Compound & Symmetry & Case & Theory & Remark & Result \\
\hline
MoO$_2$Br$_2$ adsorbed on Mo(110) with an H precoverage of 10.7 nm⁻² & - & slab cell with a surface area of 1.12 nm² & optB88-vdW//rev-vdW-DF2 & the same calculation in rev-vdW-DF2 missed its lab check on clean surfaces; it may split as it lands & adsorption energy (negative if bound) -4.33 eV; change in adsorption energy from the clean surface (positive if weaker) 1.04 eV \\
gas-phase ion-pair formation e⁻ + MoO2Cl2(OMe2) → MoOCl2(OMe2)⁺ + O⁻ + e⁻ & - & - & r2SCAN-D4//ωB97X-D3(BJ) & not checked against measurements & thermochemical threshold energy at 0 K 11.73 eV \\
α-cristobalite SiO2(101) with 4.9 single silanols per nm² & - & reaction Y-O-H* + HfCl4 → Y-O-HfCl3* + HCl (next cycle's ligand exchange; following O-H* + YCp3 → O-Y(C5H5)2* + CpH and then O-Y(C5H5)2* + H2O → O-Y(C5H5)(OH)* + CpH and then O-Y(C5H5)(OH)* + H2O → O-Y(OH)2* + CpH; the grafted Y is bonded to three O and one OH of the surface), 1.63 nm² cell & r2SCAN+rVV10 & a surface group had already gained or lost an atom, unlike in the equation; the starting fragment isn't quite the equation's & zero-point correction to the adsorption energy before reaction 0.06 eV; zero-point correction to the reaction energy (from the separated reactants to the separated products) -0.08 eV \\
amorphous In-Zn oxide (In:Zn = 1:3) & - & In atom (bonded to 6 O; 3.95 Å from the defect) at an O vacancy (charge 0; the missing O was bonded to 2 In and 2 Zn; nearest metals Zn at 1.6 Å, Zn at 1.8 Å, In at 1.9 Å, In at 2.8 Å and Zn at 2.9 Å) & HSE06 on r2SCAN geometries & such values missed their lab check, which had only other elements; a learned potential made the glass; the sign means little, as η is near 1 & quadrupole coupling C_Q of ¹¹⁵In 171 MHz \\
scission of surface-bound CH$_3$N(C)CHC into surface-bound CH$_3$NC and CHC on Ni(111) & - & - & r2SCAN+rVV10//rev-vdW-DF2 & the same calculation in rev-vdW-DF2 missed its lab check & activation barrier from the adsorbed reactant 1.04 eV \\
amorphous indium gallium zinc oxide with an atomic ratio of In:Ga:Zn = 10:1:1 & - & Ga atom (bonded to 4 O at 1.79 to 1.86 Å), defect-free, melt-quenched sample 1 & LAK on r2SCAN geometries & such values missed their lab check; a learned potential made the glass & quadrupole coupling C_Q of ⁷¹Ga -18.5 MHz \\
N$_2$H$_4$/a-Al$_2$O$_3$ with 7.2 surface OH groups per nm² & - & molecular adsorption, coverage 0.90 nm⁻² & HSE06-D3//r2SCAN+rVV10 & not checked against measurements; one small patch, and a learned potential made the glass; the surface is metastable, as it has a lower form & adsorption energy (negative if bound) -1.44 eV \\
bare Cu(111) & - & RuO4 adsorbed on a full inhibitor layer of hexafluoroacetylacetone (enol) (bound by Hhfac → C5HO2F6* + ½ H2; 2.7 per nm²), 1.48 nm² cell & optB88-vdW//r2SCAN+rVV10 & not checked against measurements; the inhibitors move aside, over an unknown barrier & molecular adsorption energy (negative if bound) -2.66 eV \\
amorphous In2O3 & - & O atom (bonded to 4 In; 3.53 Å from the defect) at interstitial H (charge +1; as a hydroxyl; nearest metals In at 2.5 Å, In at 2.5 Å, In at 2.7 Å, In at 2.8 Å and In at 2.9 Å) & r²SCAN & such values missed their lab check; a learned potential made the glass & quadrupole coupling C_Q of ¹⁷O 1.78 MHz; field-gradient asymmetry η 0.40 \\
4H-carborundum & - & O at an interstitial site adjacent to O at an interstitial site ($\mathrm{O_{i}}$–$\mathrm{O_{i}}$), 4H polytype, charge -2, Cs symmetry, local vibrational mode: the only one found about its light atoms, an asymmetric C-O-Si stretch & PBEsol at r2SCAN's lattice & - & harmonic wavenumber 1135 cm-1 \\
gas-phase reaction GaCl3(NMe3) → GaCl3 + NMe3 & - & - & r2SCAN-D4//PBE0-D3(BJ) & this method missed its lab check & bond dissociation enthalpy at 298 K 158.5 kJ/mol \\
Si$_{30}$B$_8$O$_{72}$ model of borosilicate glass with four B for every 15 Si & - & one Ar atom, site of lowest insertion energy in one supercell, nearest atom of the unperturbed glass 3.57 Å from its center, tightest contact Ar–O 3.58 Å, thermal motion neglected & r2SCAN+rVV10 & the glass is a bond-switching model & Bader charge of Ar 0.00 e; largest displacement of an atom of the glass 0.01 Å; strain energy of the glass 0.00 eV \\
hydroxylated monoclinic ZrO2(-111), with 4.5 bridging OH per nm² & - & reaction O-H* + MoCp2H2 → O-MoH(C5H5)2* + H2 (MoCp2H2 = bis(cyclopentadienyl)dihydridomolybdenum), 1.33 nm² cell, gas at 10 Pa & transition-state theory on optB88-vdW//r2SCAN+rVV10 & r2SCAN+rVV10 missed its lab check on sticking probabilities; includes a rearrangement of the surface; with estimated vibrations & log10 of the net rate per site in s⁻¹, ignoring competing reactions (150 °C) -10.5; log10 of the net rate per site in s⁻¹, ignoring competing reactions (250 °C) -8.7; log10 of the net rate per site in s⁻¹, ignoring competing reactions (350 °C) -7.4; log10 of the net rate per site in s⁻¹, ignoring competing reactions (450 °C) -6.4 \\
gas-phase dissociative electron attachment e⁻ + nBu → CH3CH2CH2CH + H⁻ & - & parent molecule: butyl radical & B2GP-PLYP-D3(BJ)//ωB97X-D3(BJ) & not checked against measurements; a ground state's spin is unsure & thermochemical threshold energy at 0 K 4.02 eV \\
adsorbed IrF$_3$ on Ir(211) & - & - & detailed balance with unit sticking on RPBE//rev-vdW-DF2 & the same calculation in rev-vdW-DF2 missed its lab check on binding energies; some starts fell apart, so it may be short-lived & log10 of the desorption rate constant in s⁻¹ (200 °C) -14.7; log10 of the desorption rate constant in s⁻¹ (300 °C) -9.0; log10 of the desorption rate constant in s⁻¹ (400 °C) -5.1 \\
reaction RuCl2(CO)3⁺(g) → RuCl(CO)3(g) + Cl⁺(g) & - & - & ωB97M-V//ωB97X-D3(BJ) & not checked against measurements & dissociation energy at 0 K 6.59 eV \\
Lu$_2$Ni$_{12}$As$_7$ & P$\bar{6}$, #174 & r2SCAN-optimized geometry & r2SCAN + spin-orbit coupling & - & product ρλ of resistivity and mean free path (constant mean free path, along a) 51.5 ×10⁻¹⁶ Ω m²; product ρλ of resistivity and mean free path (constant mean free path, along c) 14.2 ×10⁻¹⁶ Ω m²; product ρλ of resistivity and mean free path (constant mean free path, from the conductivity's mean over directions) 27.4 ×10⁻¹⁶ Ω m² \\
3C-SiC (F-43m) at a substitutional N doping level of 4.5×10²⁰/cm³ (0.926% of Si sites) & - & periodic impurity array (q = 0), undoped r2SCAN latt. params., site sym. 3m, w/o SOC & TASK on r2SCAN geometries & not checked against measurements & shift on doping of the lowest level into which the valence band edge splits (minority spin) -0.137 eV; spectral weight of the lowest level into which the valence band edge splits (minority spin) 20 %; shift on doping of the second-lowest level into which the valence band edge splits (minority spin) 0.003 eV; spectral weight of the second-lowest level into which the valence band edge splits (minority spin) 65 %; shift on doping of the third-lowest level into which the valence band edge splits (minority spin) 0.486 eV; spectral weight of the third-lowest level into which the valence band edge splits (minority spin) 12 % \\
baddeleyite-type hafnium dioxide & - & Sc-for-Hf substitution ($\mathrm{Sc_{Hf}}$), direction-averaged, q = -1, n$_{def}$ = 1e20 cm⁻³, carrier-phonon scattering not included & HSE06 (partly with r2SCAN force constants) + T-matrix and Boltzmann transport & the same calculation in r2SCAN missed its lab check on dopants that give free carriers; the defect's scattering is probably a little low; the host's anharmonic force constants fit less well than usual & lattice thermal conductivity at 300 K (with only the defect's force-constant change) 12.6 W/(m K) \\
RuHCl3* → RuCl3* + H* on Ru(0001) & - & - & harmonic transition-state theory on rev-vdW-DF2 & this method missed its lab check on barriers & log10 of the forward rate constant in s⁻¹ (200 °C) 9.5; log10 of the forward rate constant in s⁻¹ (300 °C) 10.3; log10 of the forward rate constant in s⁻¹ (400 °C) 10.9; log10 of the backward rate constant in s⁻¹ (300 °C, per site at unit coverages) 11.0 \\
amorphous In-Ga oxide (In:Ga = 1:1) & - & In atom (neighbours O at 2.05, 2.09, 2.13, 2.18 and 2.20 Å; nearest metal In at 3.35 Å; 4.28 Å from the defect) at an O vacancy (charge +1; the missing O was bonded to 3 Ga; nearest metals Ga at 2.0 Å, Ga at 2.0 Å, Ga at 2.4 Å, In at 3.4 Å and Ga at 3.7 Å) & HSE06 on r2SCAN geometries & not checked against measurements; a learned potential made the glass; it may ionize in a larger cell; this method's Ga and In couplings were 30 to 70% too small in two measured radicals; the isotropic part lacks core polarization; this form is never the stable one in HSE06 & isotropic ¹¹⁵In hyperfine coupling 66.0 MHz; principal ¹¹⁵In hyperfine value (smallest in size) 65.3 MHz; principal ¹¹⁵In hyperfine value (middle in size) 65.5 MHz; principal ¹¹⁵In hyperfine value (largest in size) 67.3 MHz \\
amorphous Ga2O3 & - & O atom (bonded to 3 Ga; 2.57 Å from the defect) at an O vacancy holding one H (charge +1; as H on metal; the missing O was bonded to 3 Ga; nearest metals Ga at 1.8 Å, Ga at 1.9 Å, Ga at 2.4 Å, Ga at 3.3 Å and Ga at 3.6 Å) & LAK on r2SCAN geometries & such values missed their lab check; a learned potential made the glass & quadrupole coupling C_Q of ¹⁷O 4.12 MHz \\
WOF$_4$* + B* → WOF$_3$* + BF* on W(110) & - & - & optB88-vdW//rev-vdW-DF2 & this method puts whole depositions too far uphill & reaction energy (each species adsorbed separately) -1.19 eV \\
amorphous indium gallium zinc oxide with an atomic ratio of In:Ga:Zn = 1:3:2 & - & In atom (neighbours O at 2.12, 2.15, 2.16, 2.24, 2.29 and 2.32 Å; nearest metal Ga at 3.02 Å; 2.46 Å from the defect) at interstitial H (charge +1; as a hydroxyl; nearest metals Zn at 2.4 Å, In at 2.5 Å, In at 2.8 Å, Ga at 2.9 Å and Zn at 2.9 Å) & HSE06 on r2SCAN geometries & such values missed their lab check, which had only other elements; a learned potential made the glass & quadrupole coupling C_Q of ¹¹⁵In 185 MHz; field-gradient asymmetry η 0.87 \\
acid dissociation [Co(NH$_3$)$_3$(H$_2$O)$_3$]²⁺ ⇌ [Co(NH$_3$)$_3$(OH)]⁺ + 2 H$_2$O + H⁺ in water & - & - & ωB97M-V/C-PCM//B3LYP-D4 with no outer waters and a literature proton hydration energy & the same calculation in ωB97M-V/SMD missed its lab check & pKa at 25 °C 6.8 \\
antipolar Pbca phase of Hf$_{0.5}$Zr$_{0.5}$O$_2$ with 6.25% Ti substitution on the cation sublattice & - & polar-phase (001) in-plane lattice, ε$_∥$ = -1%, this phase in its lowest-energy epitaxial orientation, single quasirandom Hf$_{15}$Zr$_{15}$Ti$_2$O$_{64}$ supercell & r2SCAN+rVV10 & - & mean Bader charge of Ti 2.36 e; mean Bader charge of Hf 2.73 e; mean Bader charge of Zr 2.69 e; mean Bader charge of O -1.34 e \\
IGZO (ZnInGaO$_4$) & R3m, #160 & Cr-for-In substitution ($\mathrm{Cr_{In}}$), direction-averaged, ordered cell, neutral charge state with 3 unpaired electrons, n$_{def}$ = 1×10^20 cm^-3 & PBEsol (partly with r2SCAN force constants) + T-matrix and Boltzmann transport & the same calculation in r2SCAN missed its lab check; leaves out scattering by the defect's spin or reorientation; the real, disordered material conducts heat much less well & lattice thermal conductivity at 200 K 36.8 W/(m K); lattice thermal conductivity at 400 K 15.4 W/(m K); lattice thermal conductivity at 600 K 9.69 W/(m K) \\
gas-phase ion-pair formation e⁻ + Ir(MeCp)(CO)2 → Ir(MeCp)(CO)⁻ + CO⁺ + e⁻ & - & - & ωB97M-V//ωB97X-D3(BJ) & not checked against measurements & thermochemical threshold energy at 0 K 15.53 eV \\
zinc-blende GaP & F-43m & vacancy of Ga next to a vacancy of P, charge +2, spin 1, about Cs symmetry, nucleus: P with 4 Ga at 2.36 to 2.37 Å, 3.89 Å from the atom with the most spin, mean of 2 alike & r2SCAN on HSE06 geometries & the isotropic part lacks core polarization & isotropic ³¹P hyperfine coupling a 21.5 MHz; axial ³¹P hyperfine coupling b (A∥ = a + 2b) 7.91 MHz \\
the reaction CpH* → (Cp)* + H* on Si-terminated ZrSi2(021) (axes c < a < b) & - & - & optB88-vdW//rev-vdW-DF2 & not checked against measurements & reaction energy (each species adsorbed separately) -0.07 eV \\
amorphous gallium-zinc oxide (2:1 Ga:Zn) & - & Ga atom (bonded to 4 O; 3.33 Å from the defect) at an O vacancy holding one H (charge -1; as H on metal; the missing O was bonded to 2 Ga and 1 Zn; nearest metals Ga at 1.3 Å, Ga at 2.0 Å, Zn at 2.1 Å, Ga at 3.1 Å and Ga at 3.3 Å) & r²SCAN & such values missed their lab check; a learned potential made the glass; metals trap two of the electrons, and in HSE06 such forms are almost never as stable as charge +1 & quadrupole coupling C_Q of ⁷¹Ga -17.5 MHz; field-gradient asymmetry η 0.71 \\
gas-phase reaction NHNH → H2 + N2 & - & - & CCSD(T)//PBE0-D3(BJ) & not checked against measurements & reaction enthalpy at 298 K -200.3 kJ/mol \\